Calculations on CaO with BLYP yield a transverse optical phonon frequency at the Γ point of 247 cm⁻¹. In the lab, it shows a zone-centre TO phonon of 295 cm⁻¹.